4H-silicon carbide, O(i)
functional: DFT-r2SCAN
metastable (-/2-) CTL above the VBM: 1.19 eV

BaO12Sn4Zn3 (space group Im-3, cubic), K(Ba), in the growth that favours it most
functional: r2SCAN with HSE06 band edges
energy of defect formation with the Fermi level at the gap centre: 0.43 eV

Sb4V5(110) (space group I4/m, tetragonal), top layer Sb, then V
functional: DFT-r2SCAN
displacement of surface antimony atoms away from the middle of the slab: 0.05 angstrom

kotoite-type nickel orthoborate, Ni vacancy hopping, ion charge: 2, path: the easiest that leads in all three directions
functional: r2SCAN+U on a learned potential's paths
3D migration barrier: 1.93 eV

silver copper sulfide (AgCuS) (space group Pnma, orthorhombic), Cu(i), in the growth that favours it most
functional: r2SCAN with HSE06 band edges
formation energy at the VBM for charge state +1: 0.17 eV
formation energy at the VBM for charge state 0: 1.30 eV
formation energy at the VBM for charge state -1: 2.76 eV

AlCMn3(100) (space group Pm-3m, cubic), top layer MnAl, then Mn2C
functional: DFT-r2SCAN
workfunction: 4.2 eV

ordered Cd0.5Zn0.5S (space group P-4m2, tetragonal), V(Zn), in the growth that favours it most
functional: r2SCAN with HSE06 band edges
remark: further charges may be stable
energy of defect formation with the Fermi level at the gap centre: 1.80 eV

Ag2S2SeSn (space group Cmc21, orthorhombic), Sb(Sn), in the growth that favours it most
functional: r2SCAN+rVV10 with HSE06 band edges
energy of defect formation with the Fermi level at the gap centre: 0.63 eV